Calculated properties

At the RPBE//rev-vdW-DF2 level, the reaction Ru(CH3)Cp(CO)2(g) + 23/4 NH3(g) → Ru(s) + 23/4 HCN(g) + 2 CO(g) + 37/4 H2(g) + 1/4 CH4(g) (remark: this method missed its lab check, putting depositions too far uphill) shows a ΔE<sub>elec</sub> of reaction of 12.60 eV, a ΔG at 200 °C with each gas at 1 bar of 3.63 eV, a ΔG at 300 °C with each gas at 1 bar of 2.23 eV and a ΔG at 400 °C with each gas at 1 bar of 0.81 eV.

At the optB88-vdW//rev-vdW-DF2 level, the reaction Ni(tmeda)Cl2(g) + CH3CH2OH(g) → Ni(s) + tmeda(g) + CH3CHO(g) + 2 HCl(g) (tmeda: tetramethylethylenediamine) (remark: this method missed its lab check, putting depositions too far uphill) shows a ΔE<sub>elec</sub> of reaction of 1.67 eV, a ΔG at 200 °C with each gas at 1 bar of -0.23 eV, a ΔG at 300 °C with each gas at 1 bar of -0.55 eV and a ΔG at 400 °C with each gas at 1 bar of -0.87 eV.